{"formula": "Ni5Ge", "sg": "Cmme", "xc": "DFT-r2SCAN", "mean Bader basin volume (Ni) [Å³]": 10.6, "mean Bader basin volume (Ge) [Å³]": 12.4}
{"formula": "C10H7N3O", "sg": "P-1", "xc": "r2SCAN+rVV10", "mean Bader basin volume (C) [Å³]": 9.5, "mean Bader basin volume (H) [Å³]": 5.3, "mean Bader basin volume (O) [Å³]": 14.2, "mean Bader basin volume (N) [Å³]": 17.9}
{"formula": "ScTi3S6", "sg": "P-1", "xc": "DFT-r2SCAN", "mean Bader basin volume (Sc) [Å³]": 10.2, "mean Bader basin volume (Ti) [Å³]": 9.4, "mean Bader basin volume (S) [Å³]": 25.6}
{"formula": "Zr4CSb2As", "sg": "P-3m1", "xc": "DFT-r2SCAN", "mean Bader basin volume (Zr) [Å³]": 14.6, "mean Bader basin volume (C) [Å³]": 17.5, "mean Bader basin volume (Sb) [Å³]": 30.5, "mean Bader basin volume (As) [Å³]": 24.7}
{"formula": "BaAu2GeSe2S2", "sg": "C2", "xc": "r2SCAN+rVV10", "mean Bader basin volume (Ba) [Å³]": 28.2, "mean Bader basin volume (Au) [Å³]": 26.5, "mean Bader basin volume (Ge) [Å³]": 14.0, "mean Bader basin volume (Se) [Å³]": 30.1, "mean Bader basin volume (S) [Å³]": 26.5}
{"formula": "YAgSe2", "sg": "P3m1", "xc": "r2SCAN+rVV10", "mean Bader basin volume (Ag) [Å³]": 23.2, "mean Bader basin volume (Y) [Å³]": 15.2, "mean Bader basin volume (Se) [Å³]": 32.7}
{"formula": "Rb2BaPu3O12", "sg": "P-1", "xc": "r2SCAN+U", "mean Bader basin volume (Rb) [Å³]": 28.3, "mean Bader basin volume (Ba) [Å³]": 23.3, "mean Bader basin volume (Pu) [Å³]": 13.5, "mean Bader basin volume (O) [Å³]": 16.3}
{"formula": "C22H34I6N2Pd2", "sg": "P-1", "xc": "r2SCAN+rVV10", "mean Bader basin volume (N) [Å³]": 10.8, "mean Bader basin volume (H) [Å³]": 6.6, "mean Bader basin volume (Pd) [Å³]": 21.4, "mean Bader basin volume (C) [Å³]": 9.4, "mean Bader basin volume (I) [Å³]": 45.2}
{"formula": "Zr3Rh2IrGa3", "sg": "P-62m", "xc": "DFT-r2SCAN", "mean Bader basin volume (Zr) [Å³]": 13.7, "mean Bader basin volume (Rh) [Å³]": 22.0, "mean Bader basin volume (Ir) [Å³]": 22.2, "mean Bader basin volume (Ga) [Å³]": 15.3}
{"formula": "ZrTiSb", "sg": "P4/nmm", "xc": "DFT-r2SCAN", "mean Bader basin volume (Zr) [Å³]": 17.5, "mean Bader basin volume (Ti) [Å³]": 13.9, "mean Bader basin volume (Sb) [Å³]": 30.4}
{"formula": "ErNiBC", "sg": "P4/nmm", "xc": "DFT-r2SCAN", "mean Bader basin volume (Er) [Å³]": 13.4, "mean Bader basin volume (Ni) [Å³]": 11.8, "mean Bader basin volume (B) [Å³]": 6.4, "mean Bader basin volume (C) [Å³]": 15.3}
{"formula": "NiInGaO4", "sg": "Imma", "xc": "r2SCAN+U", "mean Bader basin volume (Ni) [Å³]": 8.8, "mean Bader basin volume (In) [Å³]": 10.8, "mean Bader basin volume (Ga) [Å³]": 9.1, "mean Bader basin volume (O) [Å³]": 12.5}
{"formula": "Nb4Fe2C", "sg": "Fd-3m", "xc": "DFT-r2SCAN", "mean Bader basin volume (Nb) [Å³]": 15.1, "mean Bader basin volume (Fe) [Å³]": 14.9, "mean Bader basin volume (C) [Å³]": 11.4}
{"formula": "NaSnBrF2", "sg": "P21/m", "xc": "DFT-r2SCAN", "mean Bader basin volume (Na) [Å³]": 9.0, "mean Bader basin volume (Sn) [Å³]": 23.7, "mean Bader basin volume (Br) [Å³]": 38.9, "mean Bader basin volume (F) [Å³]": 15.3}
{"formula": "YMgCu2Si2", "sg": "P-3m1", "xc": "DFT-r2SCAN", "mean Bader basin volume (Y) [Å³]": 15.4, "mean Bader basin volume (Mg) [Å³]": 5.4, "mean Bader basin volume (Cu) [Å³]": 16.8, "mean Bader basin volume (Si) [Å³]": 22.1}
{"formula": "Mg2Pt3Cu2", "sg": "Cmmm", "xc": "DFT-r2SCAN", "mean Bader basin volume (Mg) [Å³]": 5.2, "mean Bader basin volume (Pt) [Å³]": 22.8, "mean Bader basin volume (Cu) [Å³]": 11.2}
{"formula": "Y4N2Se2S", "sg": "C2/m", "xc": "DFT-r2SCAN", "mean Bader basin volume (Y) [Å³]": 14.8, "mean Bader basin volume (N) [Å³]": 19.2, "mean Bader basin volume (Se) [Å³]": 37.5, "mean Bader basin volume (S) [Å³]": 27.7}
{"formula": "Na2AgCeBr6", "sg": "C2", "xc": "r2SCAN+U", "mean Bader basin volume (Na) [Å³]": 9.7, "mean Bader basin volume (Ag) [Å³]": 20.8, "mean Bader basin volume (Ce) [Å³]": 21.0, "mean Bader basin volume (Br) [Å³]": 41.0}
{"formula": "La4IrAg3", "sg": "P4/mmm", "xc": "DFT-r2SCAN", "mean Bader basin volume (La) [Å³]": 23.5, "mean Bader basin volume (Ir) [Å³]": 28.8, "mean Bader basin volume (Ag) [Å³]": 29.6}
{"formula": "MgAl2Te4", "sg": "I-42m", "xc": "r2SCAN+rVV10", "mean Bader basin volume (Mg) [Å³]": 7.5, "mean Bader basin volume (Al) [Å³]": 8.7, "mean Bader basin volume (Te) [Å³]": 49.7}
{"formula": "Rb3SmEr2S6", "sg": "C2/m", "xc": "r2SCAN+rVV10", "mean Bader basin volume (Rb) [Å³]": 27.0, "mean Bader basin volume (Sm) [Å³]": 17.8, "mean Bader basin volume (Er) [Å³]": 15.0, "mean Bader basin volume (S) [Å³]": 32.4}
{"formula": "LaNiPdGe2", "sg": "P4/nmm", "xc": "DFT-r2SCAN", "mean Bader basin volume (La) [Å³]": 20.8, "mean Bader basin volume (Ni) [Å³]": 14.8, "mean Bader basin volume (Pd) [Å³]": 19.2, "mean Bader basin volume (Ge) [Å³]": 17.9}
{"formula": "CaAu6In", "sg": "Amm2", "xc": "DFT-r2SCAN", "mean Bader basin volume (Ca) [Å³]": 12.0, "mean Bader basin volume (Au) [Å³]": 20.9, "mean Bader basin volume (In) [Å³]": 17.0}
{"formula": "Nd2B6O10(OH)4·H2O", "sg": "C2/c", "xc": "r2SCAN+rVV10", "mean Bader basin volume (Nd) [Å³]": 16.4, "mean Bader basin volume (H) [Å³]": 1.5, "mean Bader basin volume (B) [Å³]": 1.3, "mean Bader basin volume (O) [Å³]": 14.7}
{"formula": "Ni12AlSn3", "sg": "P4/mmm", "xc": "DFT-r2SCAN", "mean Bader basin volume (Ni) [Å³]": 12.1, "mean Bader basin volume (Al) [Å³]": 5.3, "mean Bader basin volume (Sn) [Å³]": 14.6}
{"formula": "Sc3HfZr2", "sg": "Pmmn", "xc": "DFT-r2SCAN", "mean Bader basin volume (Sc) [Å³]": 16.4, "mean Bader basin volume (Hf) [Å³]": 35.0, "mean Bader basin volume (Zr) [Å³]": 29.5}
{"formula": "Sc4SnBiN", "sg": "Cmcm", "xc": "DFT-r2SCAN", "mean Bader basin volume (Sc) [Å³]": 12.2, "mean Bader basin volume (Sn) [Å³]": 41.0, "mean Bader basin volume (Bi) [Å³]": 41.0, "mean Bader basin volume (N) [Å³]": 14.4}
{"formula": "CaSn2O5", "sg": "P-1", "xc": "DFT-r2SCAN", "mean Bader basin volume (Ca) [Å³]": 11.7, "mean Bader basin volume (Sn) [Å³]": 10.5, "mean Bader basin volume (O) [Å³]": 14.4}
{"formula": "Mg5Ge3", "sg": "I4/mcm", "xc": "DFT-r2SCAN", "mean Bader basin volume (Mg) [Å³]": 7.8, "mean Bader basin volume (Ge) [Å³]": 40.2}
{"formula": "Mn2AsPO7", "sg": "Cm", "xc": "r2SCAN+U", "mean Bader basin volume (Mn) [Å³]": 10.7, "mean Bader basin volume (As) [Å³]": 7.2, "mean Bader basin volume (P) [Å³]": 2.8, "mean Bader basin volume (O) [Å³]": 14.5}
{"formula": "Pb3FeF9·H2O", "sg": "P-1", "xc": "r2SCAN+U", "mean Bader basin volume (Pb) [Å³]": 20.4, "mean Bader basin volume (Fe) [Å³]": 7.2, "mean Bader basin volume (O) [Å³]": 16.4, "mean Bader basin volume (H) [Å³]": 1.8, "mean Bader basin volume (F) [Å³]": 14.0}
{"formula": "CaIrAs", "sg": "Cmcm", "xc": "DFT-r2SCAN", "mean Bader basin volume (Ca) [Å³]": 13.0, "mean Bader basin volume (Ir) [Å³]": 22.2, "mean Bader basin volume (As) [Å³]": 21.7}